an isolated pair of neutral Rh and Ir atoms, lowest electronic state found, relative to the separate atoms by scalar-relativistic ωB97M-V (remark: not checked against measurements; lacks spin-orbit coupling, which matters here) → two-body interaction energy at 1.1 Å separation 147.5 eV, two-body interaction energy at 1.2 Å separation 89.06 eV, two-body interaction energy at 1.3 Å separation 53.26 eV, two-body interaction energy at 1.4 Å separation 31.50 eV, two-body interaction energy at 1.5 Å separation 18.05 eV, two-body interaction energy at 1.6 Å separation 9.656 eV
interstitial H near the interface of SiO2 on Si(001) under 1.5% biaxial tension, amorphous SiO2 layer, 5.5 Å away from interface 1, bonded to 1 oxygen when the charge is +1 and to 1 silicon when it is -1 by HISS (remark: one site in one model; shallow levels aren't counted) → equilibrium charge state at EF = E_VBM of Si 1 e, equilibrium defect charge for the Fermi level at EC of Si -1 e
freestanding corundum-type Al2O3 (α phase, R-3c) nanosheet with (10-10) faces and a thickness of 12 cation layers, indices referred to a 4.8 × 4.8 × 13.0 Å cell, in-plane lattice parameters optimized, as-cut areas used, clean surfaces by r2SCAN+rVV10 (remark: not checked against measurements) → mean interplanar spacing of cation planes 1 and 2 over both film surfaces, indexed from each surface inwards 1.387 Å, mean interplanar spacing of cation planes 2 and 3 over both film surfaces, indexed from each surface inwards 1.474 Å, mean interplanar spacing of cation planes 3 and 4 over both film surfaces, indexed from each surface inwards 1.337 Å, mean interplanar spacing of cation planes 4 and 5 over both film surfaces, indexed from each surface inwards 1.410 Å, mean interplanar spacing of cation planes 5 and 6 over both film surfaces, indexed from each surface inwards 1.365 Å, mean interplanar spacing of cation planes 6 and 7 over both film surfaces, indexed from each surface inwards 1.390 Å
β-Si3N4(0001) surface terminated with 6.0 NH2 and 6.0 NH per nm², band of the N-H stretch of hydrogen-bonded NH2 bonded to two Si (the lower in wavenumber of 2 such; one mode per cell) at the reacting site before the step N-MoCl4* + NH3 → N-MoCl3(NH2)* + HCl (earlier: MoCl5 binds at N-H and loses Cl as HCl; one surface proton had also moved), A_cell = 1.5 nm² by rev-vdW-DF2 → average length of the bonds undergoing the stretching vibration 1.065 Å
parallel bilayer of PtS2 on H-MoTe2 in AbA AbC stacking, stacking written from the bottom layer up, anion sites capitalized, lattice mismatch fully accommodated by strain by optB86b-vdW (remark: not checked against measurements) → potential step ΔV (upper minus lower vacuum) -159.7 mV
zinc-blende ZnS (space group F-43m), O migration by the vacancy mechanism, path: the lowest for long-range travel, on S's site, paired with a vacancy of S, charge 0 by r2SCAN (remark: a rival form or path lies close; not checked against measurements) → lowest principal value of the migration dipole tensor, P_saddle − ⟨P_ground⟩ with the ground state averaged over its orientations (positive when it dilates the lattice) 14.2 eV, second-largest eigenvalue of the migration dipole tensor P_sad − ⟨Pgs⟩, ground state averaged over its orientations, positive sign for dilation 19.4 eV, highest principal value of the activation elastic dipole tensor (saddle point minus orientation-averaged ground state, positive for expansion) 25.7 eV
amorphous Ga-Zn oxide (Ga:Zn = 1:2), Zn atom (bonded to 4 O; to 5 O without the defect; 3.00 Å from the defect) at an O vacancy holding two H (charge 0; as two H on metals; the missing O was bonded to 1 Ga and 3 Zn; nearest metals Zn at 1.6 Å, Ga at 1.9 Å, Zn at 1.9 Å, Zn at 3.0 Å and Zn at 3.2 Å) by r2SCAN (remark: not checked against measurements; a learned potential made the glass; with the core hole its sign may differ) → initial-state zinc 1s core-electron binding energy minus its mean value in the film without defects -0.35 eV, ΔEB(Zn 1s, initial state) with respect to the same site in the defect-free cell 0.17 eV
amorphous HfO2 surface bearing 6.7 OH groups per nm², reaction O-H* + HfCl4 → O-HfCl3* + HCl at a full inhibitor layer of pyrrole (bound by pyrrole + OH* → C4H4N* + H2O; 3.3 per nm²), less one molecule per cell,, slab cell with a surface area of 1.19 nm² by optB88-vdW//r2SCAN+rVV10 (remark: not checked against measurements; one patch of a glass that a learned potential made) → transition-state energy relative to the separated reactants -0.81 eV, Ea from the adsorbed state 1.34 eV, increase in TS energy caused by the inhibitor, relative to the uninhibited surface, each at its best site 0.68 eV, ΔEr for forming the adsorbed products from the non-interacting reactants -1.02 eV, net reaction energy with reactants and products at infinite separation -0.74 eV
amorphous InGaZnO4 of low density (5.53 g/cm³), O atom (neighbours Ga at 1.84 Å (which has 4 O), Zn at 1.89 Å (4 O), Zn at 1.96 Å (4 O)), defect-free, quenched sample 1, 1 eV broadening, energy scale calibrated to ZnO's measured peak by r2SCAN with a full core hole (remark: not checked against measurements; a learned potential made the glass) → peak absorption cross section at the oxygen K edge (1st peak out of 2) 1.21 Mb, O K-edge XAS peak cross-section (peak 2 of 2) 0.75 Mb
Ir (space group Fm-3m, No. 225), free-standing (110) slab, 0.41 nm thick,, at 300 K, for charge transport in the [1-10] direction in a slab of 3 atomic planes by RPBE on rescaled r2SCAN geometries (remark: not checked against measurements) → ballistic-limit G/W 8.72 G₀/nm, ballistic conductance per unit cross-sectional area 1.64 ×10¹⁵ S/m², ratio of ballistic conductance per cross-sectional area to that of the bulk 0.822, CRTA conductivity divided by the bulk value at identical τ 0.645
the reaction CH3O* → CH3* + O* on Rh(111) by rev-vdW-DF2 (remark: not checked against measurements) → reaction energy for separately adsorbed reactants and products -0.30 eV
Al/Co-terminated CoAl(110) with one Co atom 2.1 Å below the surface replaced by Si by rev-vdW-DF2 (remark: this method missed its lab check on pure metals; metastable, as a structure with a displaced host atom lies lower) → ΔE for host + Si(s) → host with Si replacing one Co + Co(s, ferromagnetic) 1.19 eV, segregation energy ΔE_seg referenced to a like site 4.1 Å beneath the surface (negative values favour this site) -1.01 eV
β-Ga2O3 (space group C2/m, No. 12), V_O, 3-coordinated O site shared by two Ga octahedra, 1×10²⁰ uncharged defects per cm³, orientational average by r2SCAN + T-matrix and Boltzmann transport (remark: this method missed its lab check; a lower structure may have been missed; this charge state may not be the stable one) → LTC at 300 K with a 20 nm boundary MFP 5.53 W m-1 K-1, LTC at 300 K with a 100 nm boundary MFP 8.57 W m-1 K-1, LTC at 300 K with a 1000 nm boundary MFP 12.3 W m-1 K-1
organosilicate glass (SiCOH) with CH3/Si = 1 (Si22C22O33H66 model), reaction Si-CH3 + HCl → Si-Cl + CH4 of one molecule with one Si-CH3 bond, scission of a representative 1.84 Å bond, with 3 O and 1 C around the attacked silicon and 3 H and 1 Si around the leaving carbon, whose other bonds lie 110°, 111° and 112° from it by r2SCAN+rVV10 (remark: not checked against measurements; the glass is a bond-switching model) → pre-reactive complex energy relative to the separated reactants (free molecule and empty glass) -0.44 eV
Mo–Sb pair (neutral atoms, isolated), head-on impact, CM-frame energies, lowest electronic state obtained by scalar-relativistic Hartree-Fock (remark: not checked against measurements) → minimum internuclear distance at a collision energy of 1000 eV 0.707 Å, minimum internuclear distance at a collision energy of 3000 eV 0.505 Å
Cu2O(100) with 5.6 bridging OH per nm² (a model of copper's native oxide), (ethylcyclopentadienyl)(pyrrolyl)ruthenium adsorbed, 1.43 nm² cell, gas at 10 Pa by transition-state theory on HSE06-D3(BJ)//r2SCAN+rVV10 (remark: not checked against measurements) → log10(equilibrium coverage) of the molecularly adsorbed species at 250 °C, as a fraction of sites and with reactions neglected -2.5